Compound	Case	Functional	Remark	Result
wet chemical oxidation of the Si-Ge bond in SiGe (cluster model Si(GeH$_3$)(OH)$_2$-GeH$_3$) by aqueous H$_2$O$_2$	3 further explicit waters, etchant at 1 mol/L, multistep oxidation	ωB97M-V/C-PCM//B3LYP-D4	this method missed its lab check; ωB97M-V's barriers for Ge and SiGe are far above those from measured etch rates	Gibbs free energy of activation ΔG‡ at 25 °C for the greatest climb from the reactants or any previously reached minimum 99.9 kJ/mol; log10 of the pseudo-first-order Eyring rate constant per bond in s⁻¹ at 25 °C and 1 mol/L etchant -4.7
gas-phase dissociative electron attachment e⁻ + AlH2(SMe) → AlH2⁻ + SMe	-	PBE0-D3(BJ)//ωB97X-D3(BJ)	not checked against measurements	thermochemical threshold at 0 K 2.76 eV
Hf$_{0.5}$Zr$_{0.5}$O$_2$ (polar orthorhombic Pca2₁) doped with Co on 6.25% of the cation sublattice and charge-balanced by vacancies on 3.12% of O sites	stress-free, one quasi-random Hf15Zr15Co2O62 cell, uniform polarization reversal with oxygen crossing the cation planes, through Pbcm	r2SCAN+rVV10	-	cell volume per cation at the saddle point 32.82 Å³; calculated bandgap energy (at the transition state) 1.55 eV
reaction Ir(MeCp)(chd)(g) + 41/3 O2(g) → Ir(s) + 12 CO2(g) + 25/6 H2(g) + 10/3 H2O(g)	chd: 1,3-cyclohexadiene	ωB97M(2) with measured sublimation enthalpies	the same calculation in ωB97M-V missed its lab check	enthalpy of reaction at 298 K -57.73 eV
aqueous [Au(OH)2]⁻	linear, singlet	B3LYP-D4/C-PCM with no outer waters	-	bond length R(Au–OH) 2.027 Å
amorphous In-Ga-Zn-O (In:Ga:Zn = 4:2:3)	O atom (bonded to 3 In and 1 Zn; 3.80 Å from the defect) at interstitial H (charge -1; as H on metal; nearest metals Ga at 1.8 Å, In at 1.8 Å, Zn at 2.5 Å, In at 2.8 Å and Ga at 2.8 Å)	DFT-r2SCAN	not checked against measurements; a learned potential made the glass; usually not the lowest form at this charge; without the cell's charged background, about 0.2 eV higher per unit of positive charge; with the core hole its sign may differ	O 1s XPS binding energy shift (initial-state approximation) referenced to the mean of all O sites in the defect-free film 0.18 eV; initial-state O 1s core-level binding energy shift relative to the same atom in the defect-free structure 0.03 eV
CH$_3$CHC(O)CHCHC adsorbate on Rh(211)	-	rev-vdW-DF2	-	nearest surface Rh distance from adsorbate C 2.11 Å; nearest surface Rh distance from adsorbate O 2.07 Å; longest C-C bond length in the adsorbate 1.51 Å; C–O bond distance in the adsorbate 1.32 Å
isolated Al atom on 2×1-reconstructed Si(100) with each dimer atom capped by one Cl	-	DFT-PBEsol	the same calculation in r2SCAN+rVV10 missed its lab check on metal adatoms; a lower site between the capping atoms may have been missed	E$_{ads}$ (vs. isolated atom, negative = bound) -2.362 eV
GeF$_2$⁺ formation from gas-phase GeHF$_2$ (e⁻ + GeHF$_2$ → GeF$_2$⁺ + H + 2e⁻)	-	PBE0-D3(BJ)//ωB97X-D3(BJ)	not checked against measurements	thermochemical threshold at 0 K 12.46 eV
indium zinc oxide (amorphous, 2 In per 1 Zn)	O atom (of a hydroxyl; neighbours In at 2.18 Å (which has 5 O), In at 2.30 Å (6 O), In at 2.63 Å (6 O); H at 0.978 Å; 0.98 Å from the defect) at interstitial H (charge +1; as a hydroxyl; nearest metals Zn at 2.7 Å, In at 2.7 Å, In at 2.9 Å, Zn at 3.0 Å and In at 3.2 Å)	DFT-r2SCAN	such values missed their lab check; a learned potential made the glass	¹⁷O quadrupole coupling constant (C_Q) -5.54 MHz; electric-field-gradient (EFG) asymmetry η 0.08
the reactant complex of the gas-phase abstraction TiCl4 + CH3 → TiCl3 + CH3Cl	doublet	ωB97M-V//ωB97X-D3(BJ)	not checked against measurements	enthalpy change from the free reactants at 298 K -3.0 kJ/mol
the second transition state in the aqueous cleavage of the Si-N bond of Si(OH)3-NHSiH3 (a cluster model of silicon nitride) by water (helped by HF)	3 further explicit waters, etchant at 1 mol/L, associative path; at this point: Si-N breaks and H transfer	B3LYP-D4/C-PCM	-	Si–N(leaving group) distance 2.436 Å; absolute value of the imaginary frequency 182 cm-1
MoO2Cl2 adsorbed on amorphous InGaZnO4 with 6.9 OH per nm²	coverage 0.86 per nm², intact	RPBE-D3//r2SCAN+rVV10	not checked against measurements; partly dissociated, with a bond stretched by over 18%; one small patch, and a learned potential made the glass; the surface is metastable, as it has a lower form; at best metastable, as a reacted form is lower in r2SCAN+rVV10; a bond of the surface opens	electronic adsorption energy ΔE$_{ads}$, exothermic negative -1.11 eV
H-terminated 4H-SiC(0001) (one H per surface Si atom)	etch step (*C)3SiH + HCl(g) → (*C)3SiCl + H2(g) (HCl replacing H), 0.98 nm² cell	HSE06-D3(BJ)//r2SCAN+rVV10 with a CCSD(T) cluster correction	not checked against measurements; on the hexagonally stacked one of this polytype's two terraces	binding energy of the reactant to the surface (negative if bound) -0.12 eV; reaction energy from separated reactants to separated products -0.96 eV; adsorbed product complex energy with respect to the isolated reactants -1.00 eV; desorption energy E$_{des}$ of the volatile product 0.04 eV
ZnO (P63mc) with Sb on 1.39% of the Zn sites (5.9×10²⁰ cm⁻³)	periodic array of neutral dopants, at the undoped r2SCAN lattice, site symmetry 3m, no spin-orbit coupling	LAK on r2SCAN geometries	the same calculation in HSE06 missed its lab check; another form is close in energy, and other methods may prefer it	calculated shift in band-gap energy when the undoped host is given as many electrons, balanced by a uniform positive background charge -0.004 eV; increase in the optical gap ΔE$_g$,opt (undoped host, equal electron density in jellium) 0.920 eV; m*$_{opt}$ (undoped host + jellium, same electron concentration) 0.398 m₀; unscreened ħω_p (undoped host, same electron count, jellium background) 1.43 eV
amorphous Si$_3$N$_4$ with surface densities of 4.3 NH$_2$ and 4.3 NH per nm²	reaction C2H3O2* + H* → AcOH at a full inhibitor layer of acetic acid (bound by AcOH + NH2* → C2H3O2* + NH3; 4.3 per nm²), 1.16 nm² cell	r2SCAN+rVV10	this method missed its lab check on layers' densities and losses; its edge-sharing tetrahedra may be unusually reactive; one patch of a glass that a learned potential made; the slab has a lower form	ΔE$_r$ (products adsorbed on the surface) 1.95 eV; reaction energy including product desorption 4.13 eV; energy required to desorb the gaseous product 2.18 eV
amorphous In-Ga-Zn-O (In:Ga:Zn = 1:3:6)	O atom (bonded to 1 In, 1 Ga and 1 Zn; 3.77 Å from the defect) at an O vacancy holding one H (charge +1; as H on metal; the missing O was bonded to 2 In, 1 Ga and 1 Zn; nearest metals In at 1.8 Å, Zn at 2.2 Å, Ga at 2.2 Å, In at 2.5 Å and Zn at 3.4 Å)	DFT-r2SCAN	not checked against measurements; a learned potential made the glass; includes a lasting rearrangement of the glass; without the cell's charged background, about 0.2 eV higher per unit of positive charge; with the core hole its sign may differ	O 1s XPS binding energy shift (initial-state approximation) referenced to the mean of all O sites in the defect-free film -0.18 eV; initial-state O 1s core-level binding energy shift relative to the same atom in the defect-free structure 0.12 eV
perovskite-phase BaTiO$_3$	stress-free, space group R3m, pseudocubic axes a ≤ b ≤ c	DFT-PBEsol	the same calculation in PBEsol on the r2SCAN+rVV10 structure missed its lab check	a-axis high-frequency permittivity ε$_∞$ 6.00; bb component of the electronic dielectric tensor 6.00; c-axis electronic dielectric constant 6.01
amorphous Ga-Zn oxide (Ga:Zn = 1:2)	Ga atom (bonded to 4 O; 3.72 Å from the defect) at an O vacancy (charge 0; the missing O was bonded to 2 Ga and 1 Zn; nearest metals Ga at 1.5 Å, Ga at 1.6 Å, Zn at 2.0 Å, Zn at 2.7 Å and Zn at 3.6 Å)	DFT-r2SCAN	not checked against measurements; a learned potential made the glass; with the core hole its sign may differ	Ga 1s XPS binding energy shift (initial-state approximation) referenced to the mean of all Ga sites in the defect-free film 0.32 eV; initial-state Ga 1s core-level binding energy shift relative to the same atom in the defect-free structure 0.10 eV
O2 adsorbed on Ru(0001) precovered with 1.9 acac per nm²	1.59 nm² cell, acac: acetylacetonate	rev-vdW-DF2	an adsorbed state may be short-lived	nearest surface Ru distance from adsorbate O 1.99 Å; O–O bond distance in the adsorbate 1.50 Å
unsupported 6-cation-layer Hf$_{0.5}$Zr$_{0.5}$O$_2$ (010) slab cleaved from the monoclinic P21/c phase	Hf and Zr in alternate planes, with 1 × (O added as a peroxide) on each face per 27 Å² cell	r2SCAN+rVV10	not checked against measurements	surface stress f along the 5.11 Å cell axis (f > 0 for tension) 0.62 N/m; transverse surface stress (90° to the 5.11 Å cell axis, tensile > 0) 5.07 N/m; magnitude of the surface stress f$_{xy}$ (x along the 5.11 Å cell edge) 0.05 N/m
amorphous In-Ga-Zn-O (In:Ga:Zn = 2:2:1)	In atom (bonded to 6 O; to 5 O without the defect; 2.60 Å from the defect) at interstitial H (charge -1; as a hydroxyl; nearest metals Zn at 2.2 Å, In at 2.5 Å, In at 2.6 Å, Ga at 2.7 Å and Zn at 2.7 Å)	HSE06 on r2SCAN geometries	such values missed their lab check, which had only other elements; a learned potential made the glass; metals trap two of the electrons, and in HSE06 such forms are almost never as stable as charge +1; includes a lasting rearrangement of the glass	C_Q (e²qQ/h) of ¹¹⁵In -195 MHz
anti-NiAs-type rhodium monoboride	r2SCAN structure	HSE06 + Boltzmann transport with a constant mean free path	the same calculation in r2SCAN missed its lab check	Hall carrier density at 295 K from the absolute value of the average Hall coefficient 5.11 ×10²² cm⁻³; μ$_H$/λ at 295 K (mean free path λ in nm) 0.623 cm²/(V s)
bare wurtzite ZnO(10-10)	reaction ZnCl2(NMe3)2* + 2 H* (on O) → Zn vacancy holding 2 H + ZnCl2(NMe3)2(g) at a top Zn atom (originally bonded to 3 O), 1.34 nm² cell	HSE06-D3(BJ)//r2SCAN+rVV10	not checked against measurements; a state may be metastable	etch product desorption energy 2.80 eV
SiH$_3$(NiPr$_2$) adsorbed on α-cristobalite SiO$_2$(101) with 4.9 Si-CH$_3$ per nm²	coverage 0.61 per nm², intact	ωB97M-V//r2SCAN+rVV10	not checked against measurements	electronic adsorption energy ΔE$_{ads}$, exothermic negative -0.50 eV
gas-phase dissociative electron attachment e⁻ + TaCl3(OtBu) → TaCl2(OtBu)⁻ + Cl	-	PBE0-D3(BJ)//ωB97X-D3(BJ)	not checked against measurements	thermochemical threshold at 0 K 3.67 eV
wurtzite GaN (10$\bar{1}$0) slab model (space group P63mc, 6 cation layers, no substrate)	bare	r2SCAN+rVV10	not checked against measurements; the k-mesh can miss a band edge	average ionization potential of the two surfaces 5.92 eV; electron affinity E$_{vac}$ − E$_C$ (avg. of both sides) 3.95 eV; calculated bandgap energy (counting any surface states) 1.97 eV
OH-containing amorphous SiO$_2$ (OH/Si molar ratio 1/6, cell composition Si$_{36}$O$_{75}$H$_6$)	one CO molecule, at one cell's lowest site, centred 3.27 Å from the nearest atom of the undisturbed glass, closest contact C to O 3.13 Å	PBE0-D3(BJ) on r2SCAN+rVV10 geometries	not checked against measurements; the glass is a bond-switching model	solution energy E$_{sol}$ (gas-phase reference, negative = bound) -0.36 eV
amorphous HfO$_2$ surface with OH at an areal density of 6.7 nm⁻²	F atom (bonded to Mo; one of 5 alike) of intact adsorbed MoF6, coverage 0.84 per nm²	r2SCAN ΔSCF on r2SCAN+rVV10 geometries	not checked against measurements; one small patch, and a learned potential made the glass; partly dissociated, with a bond stretched by over 18%; a bond of the surface opens	ΔE$_B$(F 1s) relative to Mo-bonded F in MoF$_6$ gas -3.80 eV; initial-state contribution to the F 1s core-level shift relative to F bonded to Mo in gas-phase MoF$_6$ -2.75 eV; screening term in ΔE$_B$(F 1s) relative to Mo-bound F in MoF$_6$(g) -1.05 eV
clean Mo(110) surface	reaction MoO2Cl2 → MoOCl2* + O* at a full inhibitor layer of butylphosphonic acid (bound by BuPO3H2 → PC4H10O3* + ½ H2; 5.9 per nm²), 1.54 nm² cell	r2SCAN+rVV10	not checked against measurements; a structure isn't fully relaxed; from a constrained structure, not a true saddle; its electronic state is in doubt; the adsorbed precursor is ionized, so this holds only at about one per cell; the inhibitors move aside, over an unknown barrier	energy barrier with respect to the adsorbed state 5.14 eV
Br⁺ fragment ion production via e⁻ + GeHBr → GeH + Br⁺ + 2e⁻ in the gas phase	-	ωB97M-V//ωB97X-D3(BJ)	not checked against measurements	thermochemical threshold at 0 K 15.08 eV
AlCp adsorbed on Al-terminated Al3Ta(110)	-	detailed balance with unit sticking on optB88-vdW//rev-vdW-DF2	the same calculation in rev-vdW-DF2 missed its lab check on binding energies	log10(k$_d$/s⁻¹) for desorption at 200 °C 2.5; log10(k$_d$/s⁻¹) for desorption at 300 °C 4.9; log10(k$_d$/s⁻¹) for desorption at 400 °C 6.5